Computed values

Ti8Ir (I4/mmm) | DFT (LDA) | mean density of states in a window of roughly ±0.2 eV centred on E_F 1.802 states/eV per atom
Nb3V3Fe2 (C2/m) | PET-OMat-S (machine-learned potential) | Θ_D (elastic) 382.9 K
CsScMnCl6 (P312) | hybrid DFT (HSE06) | calculated energy band gap 4.7 eV
Zr2Ta2C3 (C2/m) | TASK | calculated energy band gap 0.0 eV
C16H8F6O6S2 (P-1), at 1.5 GPa | HSE06+D3 | longest H bond length in the first coordination shell 1.080 Å
Cr2Ru3Rh3Hg4 (Pmmm) | MACE-MPA-0 (machine-learned potential) | heat of formation 0.3 eV atom⁻¹
Mn2Fe5Ni (Imm2) | MEAM (force field) (remark: without LO-TO splitting) | top zone-centre optical mode 262 cm^-1
Ge2TeSe6 (C2/m) | rev-vdW-DF2 | atomic volume 24 Å³ per atom
ordered Co3Al0.5Ga0.5 (P4/mmm), -0.75% biaxial strain in the (110) plane | DFT-PBEsol | net magnetization 0.9 μ_B/atom
Ca4BiS2Cl (I4/mmm) | TPSSh | calculated energy band gap 1.8 eV
C5H9F4Hg2NO2 (P1) | Hartree-Fock | calculated energy band gap 12.7 eV
MnFe3Pd3Ni (Pmm2) | PBEsol+DMFT | maximum long-time d-shell magnetic moment in the paramagnetic phase 3.791 Bohr magnetons | highest instantaneous on-site magnetic moment of the d electrons 3.905 Bohr magnetons